Calculations on rhombohedral Sc4TiTa3N8 [R-3m] with r2SCAN yield a reflectivity (450 nm) of 51 %, a reflectivity (550 nm) of 77 %, a reflectivity (633 nm) of 82 % and a reflectivity (650 nm) of 83 %.
Calculations on Ag2ScAlO4 [P-3m1] with r2SCAN + spin-orbit coupling yield a spin splitting of the valence band of 0.00 meV, a valence-band spin-splitting coefficient α of 0.00 eV Å, a SOC-induced conduction-band spin splitting of 0.00 meV and a SOC-induced spin-splitting parameter α (conduction band) of 0.00 eV Å.
Calculations on tetragonal LaCoSn2Bi [P4/mmm] with r2SCAN+rVV10 yield an elastic modulus c11 of 156 GPa, an elastic modulus c12 of 41.8 GPa, an elastic modulus c13 of 47.1 GPa, an elastic modulus c33 of 98.5 GPa, an elastic modulus c44 of 29.3 GPa and an elastic modulus c66 of 40.8 GPa.
With r2SCAN, we obtain for orthorhombic Ti3Ta3Ge4 [Amm2] an average interband dielectric loss factor ε″ over the 800–2500 nm band of 40.
Calculations on tetragonal La2PdCu3Ge4 [P-4m2] with r2SCAN yield an E_f of -0.64 eV per atom.
Calculations on tetragonal CrRhIr6 [P4/mmm] with r2SCAN yield a V/N of 13.9 Å³/atom.
Calculations on rhombohedral Pd6Te [R-3m] with r2SCAN yield an unscreened Drude plasma energy of 4.63 eV, a smallest eigenvalue of the unscreened plasma frequency tensor of 3.91 eV, a localized surface plasmon resonance quality factor −ε1/ε2 at 633 nm of 0.44, a solar absorptivity of the opaque material of 35 %, a T_vis of a 10 nm film of 27 % and a width of the energy range where the principal components of Re ε differ in sign of 0.00 eV.
Calculations on MgNi2Ga [Fm-3m] with r2SCAN yield an interband ε2 at 0.5 eV of 10, an interband ε2 at 0.75 eV of 6.7, an interband ε2 at 1 eV of 8.7, an interband ε2 at 1.25 eV of 9.8, an interband ε2 at 1.5 eV of 11 and an interband ε2 at 2 eV of 10.
With r2SCAN, we obtain for rhombohedral BaSr2 [R-3m] a CIELAB lightness L* of 79, an a* coordinate in CIELAB color space of -2, a CIELAB b* of -4 and a chroma (C*ab) of 4.
With r2SCAN+U, we obtain for monoclinic Sr3LaCo4O12 [Pm] an effective mass of electrons of 33.00 m0.
With r2SCAN, we obtain for orthorhombic calcium peroxide [Cmcm] a conduction-band effective mass along a of 0.45 m0, a me* along b of 1.8 m0 and a conduction-band effective mass along c of 2.1 m0.
With r2SCAN, we obtain for trigonal Sr3Cu2IrO9 [P-3m1] an EFG tensor eigenvalue Vzz for Cu of -1.55 ×10²¹ V/m², an asymmetry parameter η of the Cu EFG tensor of 0.00, an absolute value of eQV_zz/h at the copper nucleus of 8.25 MHz and a highest nuclear quadrupole resonance frequency of copper of 4.12 MHz.
Calculations on monoclinic C14H18N2O5Zn [C2/c] with r2SCAN + spin-orbit coupling yield a spin splitting of the valence band of 0.00 meV, a valence-band spin-splitting coefficient α of 0.00 eV Å, a SOC-induced conduction-band spin splitting of 0.00 meV and a SOC-induced spin-splitting parameter α (conduction band) of 0.00 eV Å.
Calculations on orthorhombic Cs2SrInSb2 [Ibam] with r2SCAN+rVV10 yield a real permittivity ε′ at 633 nm of 8.4 and an imaginary part of the dielectric constant at a wavelength of 633 nm of 8.0.
Calculations on RbPbTmCl6 [P312] with r2SCAN+rVV10 shifted to the HSE06 gap yield a refractive index at 589 nm (E ⊥ c) of 1.79 and a refractive index nc at 589 nm of 1.74.
Calculations on trigonal La6ZnGe2S14 [P3] with r2SCAN yield an effective mass of electrons of 1.10 m0.